DFT results

compound, symmetry, case, method, remark, result
Zr2CoGe2, "C2/m, no. 12", -, r2SCAN, -, "normalized volume derivative of the magnetic moment, (V/M)(dM/dV) 1.98; incompressibility K 146 GPa"
LiGdPo2, "R-3m, no. 166", -, HSE06, -, computed direct band gap 1.52 eV
CaGa, I4/mmm, -, r2SCAN, -, real part of the dielectric function at 633 nm -9.2; imaginary part of the dielectric function at 633 nm 19
Y2ScAu, "Imm2, no. 44", -, r2SCAN, -, average QTAIM atomic volume of Y 21.1 Å³; average QTAIM atomic volume of Sc 19.8 Å³; average QTAIM atomic volume of Au 37.5 Å³
Ba3Pt8Ag, R3m, -, r2SCAN, -, "ε″ (interband, 3 eV) 11; ε″ (interband, 5 eV) 7.3"
SiS2, P21/c, -, r²SCAN+rVV10, -, hole mass 3° off the c-axis 3.6 m_e; valence-band hole effective mass at an angle of 3° to the reciprocal axis a* 10 m_e; hole effective mass along [010] 22 m_e
Ag6AuBi, "P4/mmm, no. 123", -, r2SCAN, -, Ag 4d contribution to N(EF) in states per eV per Ag atom 0.042; Au 5d contribution to N(EF) in states per eV per Au atom 0.073; Bi 6s contribution to N(EF) in states per eV per Bi atom 0.029; Bi 6p contribution to N(EF) in states per eV per Bi atom 0.59
SrNdCuS3, "Pnma, no. 62", -, r²SCAN shifted to the HSE06 gap, -, refractive index along the a axis at 589 nm 2.63; index of refraction along b at a wavelength of 589 nm 2.62; index of refraction for c-polarized light (589 nm) 2.54
PdAu2Ga3, "Pmc21, no. 26", -, r2SCAN, -, colour parameter L* 86; CIELAB a* -1; colour coordinate b* 0.00; chroma (C*ab) 1
LaBr2F, "P63/mmc, no. 194", -, r²SCAN+rVV10, -, dNN(La–F) 2.43 Å; dNN(La–Br) 3.12 Å
CsAsSe2, "Pbca, no. 61", -, r²SCAN+rVV10, -, effective mass of electrons along the crystallographic a axis 0.56 m_e; electron effective mass along [010] 0.67 m_e; electron effective mass me* along the c direction 17 m_e
V12Sn3Sb, "Pmmm, no. 47", 121Sb Mössbauer resonance, r2SCAN, -, Sb isomer shift δ (vs. InSb) 3.42 mm/s; Mössbauer quadrupole coupling of antimony 0.79 mm/s; principal EFG component Vzz at the Sb site 1.81 ×10²¹ V/m²; asymmetry parameter of the electric field gradient at Sb 0.98
Hf2Zn, "I4/mmm, no. 139", -, r2SCAN, -, "ε″ (interband, 0.5 eV) 19; ε″ (interband, 0.75 eV) 19; ε″ (interband, 1 eV) 23; ε″ (interband, 1.25 eV) 23; ε″ (interband, 1.5 eV) 16; ε″ (interband, 2 eV) 21"
Ca2Ag3Zn2, "C2/m, no. 12", -, r2SCAN, -, mean atomic volume 21 Å3/atom
K2LiVBr6, "C2/m, no. 12", -, r²SCAN+U+rVV10, -, magnetic moment 0.0 μB per atom
Tl2HgGeSe4, "I-42m, no. 121", -, r²SCAN+rVV10, -, mean Bader effective charge QB of Tl 0.57 e; mean Bader effective charge QB of Hg 0.43 e; mean Bader effective charge QB of Ge 1.02 e; mean Bader effective charge QB of Se -0.65 e
Na2CrV2Se6, "C2/m, no. 12", -, r2SCAN, -, principal EFG component Vzz at the Na site -0.38 ×10²¹ V/m²; asymmetry parameter of the electric field gradient at Na 0.62; magnitude of CQ(Na) 0.952 MHz; highest nuclear quadrupole resonance frequency of sodium 0.506 MHz; principal EFG component Vzz at the Cr site -2.55 ×10²¹ V/m²; asymmetry parameter of the electric field gradient at Cr 0.22
BiCoSe2, "R-3m, no. 166", -, r2SCAN, -, C11 135 GPa; C12 55.4 GPa; C13 33.6 GPa; C33 183 GPa; C44 8.7 GPa; C14 2.0 GPa
Zr2MnRh, "P4/mmm, no. 123", -, r2SCAN, -, Js 0.34 T; spin polarization ratio at the Fermi level -23 %
RbKMn2Br6, "C2/c, no. 15", -, r²SCAN+U+rVV10, -, avg. spin mag. moment per Mn (own + induced) 5 Bohr magnetons
Ti4ZnAl5, "P4/m, no. 83", -, r2SCAN, -, dNN(Ti–Zn) 2.71 Å; minimum Al–Al interatomic distance 2.74 Å
C18H22CuN4O8S2, "P-1, no. 2", -, r²SCAN+rVV10, -, Js 0.024 T
SrPd4F12, Im-3, -, r2SCAN, "With all its spins parallel, the crystal lies 60 meV per spin above this order in r2SCAN, which is far more than in the model. So its spins don't follow the model, and none of these values can be relied on", avg. spin mag. moment per Pd (own + induced) 1.15 Bohr magnetons
CaNiSn3, Cmmm, -, r2SCAN, -, "ε″ (interband, 0.5 eV) 40; ε″ (interband, 0.75 eV) 24; ε″ (interband, 1 eV) 22; ε″ (interband, 1.25 eV) 19; ε″ (interband, 1.5 eV) 18; ε″ (interband, 2 eV) 21"
Y3Mg3AgAl2, "P-62m, no. 189", -, r2SCAN, -, mean Bader effective charge QB of Y 1.48 e; mean Bader effective charge QB of Mg 1.30 e; mean Bader effective charge QB of Ag -3.04 e; mean Bader effective charge QB of Al -2.64 e
Y3Ag4Sn4, "Immm, no. 71", -, r2SCAN, -, principal EFG component Vzz at the Ag site -3.09 ×10²¹ V/m²; asymmetry parameter of the electric field gradient at Ag 0.32
Cs3Sn2Br3Cl4, "Immm, no. 71", -, r²SCAN+rVV10, -, energy above hull (E_hull) 30 meV/atom; atomization energy per atom 3.23 eV atom⁻¹; density 3.71 g cm⁻³; formation energy with SOC -1.643 eV atom⁻¹
C22H20N6O10Zn, "P-1, no. 2", -, r²SCAN+rVV10, -, dNN(O–H) 0.98 Å; dNN(C–H) 1.08 Å; dNN(N–H) 1.08 Å; dNN(C–O) 1.22 Å; dNN(C–N) 1.32 Å; minimum C–C interatomic distance 1.35 Å
K2TiTeS2, "Cmcm, no. 63", -, r²SCAN+rVV10, -, dNN(Ti–S) 2.38 Å; dNN(Ti–Te) 2.58 Å; dNN(K–S) 3.20 Å
Ru2Rh3Pt, "Cmcm, no. 63", -, r2SCAN, -, average QTAIM atomic volume of Ru 13.3 Å³; average QTAIM atomic volume of Rh 13.7 Å³; average QTAIM atomic volume of Pt 15.8 Å³
Y3Ni3Zn, "Cmcm, no. 63", -, r2SCAN, -, "ε″ (interband, 0.5 eV) 74; ε″ (interband, 0.75 eV) 49; ε″ (interband, 1 eV) 41; ε″ (interband, 1.25 eV) 32; ε″ (interband, 1.5 eV) 21; ε″ (interband, 2 eV) 18"
LiAgPuBr6, P-31c, -, r²SCAN+rVV10, -, energy above hull (E_hull) 10 meV/atom; atomization energy per atom 3.29 eV atom⁻¹; density 5.43 g cm⁻³; formation energy with SOC -1.370 eV atom⁻¹